Calculated properties

MgV5O12 [P1] was studied in r2SCAN+U shifted to the HSE06 gap, where its zero-frequency electronic refractive index equals 2.48, its high-frequency dielectric constant ε_∞ equals 6.15, its index of refraction n for 589 nm light equals 2.92, its birefringence in the long-wavelength limit equals 0.087, its optical birefringence at 589 nm equals 0.247 and its direct absorption onset at α = 1 μm⁻¹ equals 2.09 eV.
Within r2SCAN shifted to the HSE06 gap + spin-orbit coupling, ordered Rb1.5K0.5ZnPb [Pm] is found to have a zero-frequency electronic refractive index of 3.43, a high-frequency dielectric constant ε_∞ of 11.8, an index of refraction n for 589 nm light of 3.53, a birefringence in the long-wavelength limit of 0.817, an optical birefringence at 589 nm of 1.720 and a direct absorption onset at α = 1 μm⁻¹ of 0.81 eV.
Within r2SCAN shifted to the HSE06 gap, Li4P4O8N4H4·4H2O [P-1] is found to have a zero-frequency electronic refractive index of 1.55, a high-frequency dielectric constant ε_∞ of 2.40, an index of refraction n for 589 nm light of 1.56, a birefringence in the long-wavelength limit of 0.030, an optical birefringence at 589 nm of 0.030 and an Abbe number V_d of 75.
Within r2SCAN+rVV10 shifted to the HSE06 gap, NpOCl4 [I4/m] is found to have a zero-frequency electronic refractive index of 2.16, a high-frequency dielectric constant ε_∞ of 4.69, an index of refraction n for 589 nm light of 2.38, a birefringence in the long-wavelength limit of 0.190, an optical birefringence at 589 nm of 0.273 and a direct absorption onset at α = 1 μm⁻¹ of 2.79 eV.
SrAlSiH [P3m1] was studied in r2SCAN shifted to the HSE06 gap, where its zero-frequency electronic refractive index equals 3.32, its high-frequency dielectric constant ε_∞ equals 11.0, its index of refraction n for 589 nm light equals 4.15, its birefringence in the long-wavelength limit equals 0.292, its optical birefringence at 589 nm equals 0.490 and its direct absorption onset at α = 1 μm⁻¹ equals 1.73 eV.
GaCr5Se8 [C2/m] was studied in r2SCAN shifted to the HSE06 gap, where its zero-frequency electronic refractive index equals 3.56, its high-frequency dielectric constant ε_∞ equals 12.7, its index of refraction n for 589 nm light equals 3.53, its birefringence in the long-wavelength limit equals 0.232, its optical birefringence at 589 nm equals 0.799 and its direct absorption onset at α = 1 μm⁻¹ equals 1.11 eV.
BaSnGeO5 [C2/c] was studied in r2SCAN shifted to the HSE06 gap, where its zero-frequency electronic refractive index equals 1.84, its high-frequency dielectric constant ε_∞ equals 3.39, its index of refraction n for 589 nm light equals 1.87, its birefringence in the long-wavelength limit equals 0.041, its optical birefringence at 589 nm equals 0.042 and its Abbe number V_d equals 40.
Ag2PbSeS [I4cm] was studied in r2SCAN+rVV10 shifted to the HSE06 gap, where its zero-frequency electronic refractive index equals 3.35, its high-frequency dielectric constant ε_∞ equals 11.2, its index of refraction n for 589 nm light equals 4.35, its birefringence in the long-wavelength limit equals 0.430, its optical birefringence at 589 nm equals 0.787 and its direct absorption onset at α = 1 μm⁻¹ equals 1.33 eV.